Simulation summary

clean Ru(0001), inhibitor layer of 1-hexene (bound by BuCHCH2 → C6H11* + ½ H2), 1.57 nm² surface unit cell by rev-vdW-DF2//r²SCAN+rVV10 (remark: r2SCAN+rVV10 missed its lab check on layers' densities and losses) → coverage-dependent reaction energy per added molecule (0 to 0.6 molecules per nm²) -1.56 eV, coverage-dependent reaction energy per added molecule (0.6 to 1.3 molecules per nm²) -1.52 eV, coverage-dependent reaction energy per added molecule (1.3 to 1.9 molecules per nm²) -1.54 eV, coverage-dependent reaction energy per added molecule (1.9 to 2.5 molecules per nm²) -1.27 eV, coverage-dependent reaction energy per added molecule (2.5 to 3.2 molecules per nm²) -0.69 eV, coverage-dependent reaction energy per added molecule (3.2 to 3.8 molecules per nm²) -1.34 eV
amorphous Al₂O₃ surface bearing 7.2 OH groups per nm², inhibitor layer of butylamine (bound by BuNH2 + OH* → C4H10N* + H2O), 1.11 nm² surface unit cell by optB88-vdW//r²SCAN+rVV10 (remark: r2SCAN+rVV10 missed its lab check on layers' densities and losses; one patch of a glass that a learned potential made; some protons have moved; the slab has a lower form) → coverage-dependent reaction energy per added molecule (0 to 0.9 molecules per nm²) -0.12 eV, coverage-dependent reaction energy per added molecule (0.9 to 1.8 molecules per nm²) -0.44 eV, coverage-dependent reaction energy per added molecule (1.8 to 2.7 molecules per nm²) 0.13 eV
amorphous SiO₂ with a methylated surface, used as a model of SiOCH, having 2.8 Si-CH₃ and 1.4 OH per square nanometer, inhibitor layer of trichloro(propyl)silane (bound by Si(nPr)Cl3 + H* → SiC3H7Cl2* + HCl), 1.45 nm² surface unit cell by rev-vdW-DF2//r²SCAN+rVV10 (remark: r2SCAN+rVV10 missed its lab check on layers' densities and losses; another form might fill its gaps; one patch of a glass that a learned potential made; the slab may have a lower form; this layer may not form) → coverage-dependent reaction energy per added molecule (0 to 0.7 molecules per nm²) -0.62 eV, coverage-dependent reaction energy per added molecule (0.7 to 1.4 molecules per nm²) 0.67 eV
clean Cu(111), inhibitor layer of benzenethiol (bound by PhSH → C6H5S* + ½ H2), 1.48 nm² surface unit cell by rev-vdW-DF2//r²SCAN+rVV10 (remark: r2SCAN+rVV10 missed its lab check on layers' densities and losses) → coverage-dependent reaction energy per added molecule (0 to 0.7 molecules per nm²) -1.42 eV, coverage-dependent reaction energy per added molecule (0.7 to 1.3 molecules per nm²) -1.38 eV, coverage-dependent reaction energy per added molecule (1.3 to 2 molecules per nm²) -1.49 eV, coverage-dependent reaction energy per added molecule (2 to 2.7 molecules per nm²) -1.46 eV, coverage-dependent reaction energy per added molecule (2.7 to 3.4 molecules per nm²) -0.92 eV, coverage-dependent reaction energy per added molecule (3.4 to 4 molecules per nm²) -1.08 eV
bare Mo(110), ordered monolayer of the phosphonic acid C11H23O3P (R-PO(OH)2 → RPO3H* + ½ H2, R = undec-10-enyl) by optB88-vdW on rev-vdW-DF2 geometries (remark: not checked against measurements; a small difference, which magnifies errors) → ΔE_rxn per additional molecule for a coverage change from 3.58 to 4.09 nm⁻² (exothermic if negative) -4.4 eV, ΔE_rxn per additional molecule for a coverage change from 4.09 to 4.77 nm⁻² (exothermic if negative) -5.2 eV
clean W(110), inhibitor layer of 1-hexyne (bound by BuCCH → C6H9* + ½ H2), 1.48 nm² surface unit cell by RPBE//r²SCAN+rVV10 (remark: r2SCAN+rVV10 missed its lab check on layers' densities and losses) → coverage-dependent reaction energy per added molecule (4 to 4.7 molecules per nm²) -1.93 eV
bare (001) surface of the monoclinic polymorph of HfO₂, ordered monolayer of the thiol C11H24OS (R-SH → RS* + H*, R = 11-hydroxyundecyl, H* on a surface anion) by BEEF-vdW on rev-vdW-DF2 geometries (remark: not checked against measurements; a small difference, which magnifies errors; at one density or more, includes a rearrangement of the surface) → ΔE_rxn per additional molecule for a coverage change from 2.53 to 3.79 nm⁻² (exothermic if negative) -1.5 eV
bare (101) surface of anatase TiO₂, ordered monolayer of the phosphonic acid C8H19O3P (R-PO(OH)2 → RPO3H* + H*, R = octyl, H* on a surface anion) by rev-vdW-DF2 (remark: not checked against measurements; a small difference, which magnifies errors; at one density or more, protons moved, so the layer isn't quite the equation's product) → ΔE_rxn per additional molecule for a coverage change from 3.45 to 5.17 nm⁻² (exothermic if negative) -1.9 eV
clean TiN(100) surface, ordered monolayer of the carboxylic acid C5H10O2 (R-COOH → RCOO* + ½ H2, R = butyl) by optB88-vdW on rev-vdW-DF2 geometries (remark: not checked against measurements; a small difference, which magnifies errors) → ΔE_rxn per additional molecule for a coverage change from 3.20 to 3.74 nm⁻² (exothermic if negative) -2.7 eV, ΔE_rxn per additional molecule for a coverage change from 3.74 to 4.48 nm⁻² (exothermic if negative) -3.0 eV
wurtzite-type CoO(0001) surface with a bridging OH coverage of 5.7 nm⁻² (model of the native oxide of Co), inhibitor layer of butylphosphonic acid (bound by BuPO3H2 → PC4H10O3* + H*), 1.40 nm² surface unit cell by rev-vdW-DF2//r²SCAN+rVV10 (remark: r2SCAN+rVV10 missed its lab check on layers' densities and losses; some protons have moved; this method nearly closes the oxide's gap) → coverage-dependent reaction energy per added molecule (0 to 0.7 molecules per nm²) -2.78 eV, coverage-dependent reaction energy per added molecule (0.7 to 1.4 molecules per nm²) -3.44 eV, coverage-dependent reaction energy per added molecule (1.4 to 2.1 molecules per nm²) -3.04 eV, coverage-dependent reaction energy per added molecule (2.1 to 2.8 molecules per nm²) -1.86 eV, coverage-dependent reaction energy per added molecule (2.8 to 3.6 molecules per nm²) -1.11 eV
H–Si(111) (one H on each surface Si), ordered monolayer of the alkene C4H8 (Si-H* + R-CH=CH2 → Si-CH2CH2R*, R = ethyl) by rev-vdW-DF2 (remark: not checked against measurements; a small difference, which magnifies errors) → ΔE_rxn per additional molecule for a coverage change from 3.13 to 3.91 nm⁻² (exothermic if negative) -1.7 eV, ΔE_rxn per additional molecule for a coverage change from 3.91 to 5.21 nm⁻² (exothermic if negative) -0.5 eV
clean Ta(110), ordered monolayer of the carboxylic acid C13H26O2 (R-COOH → RCOO* + ½ H2, R = dodecyl) by rev-vdW-DF2 (remark: not checked against measurements; a small difference, which magnifies errors; at one density or more, a carboxylate has bent over, and binds through its carbon too) → ΔE_rxn per additional molecule for a coverage change from 3.72 to 4.35 nm⁻² (exothermic if negative) -3.8 eV, ΔE_rxn per additional molecule for a coverage change from 4.35 to 5.21 nm⁻² (exothermic if negative) -0.2 eV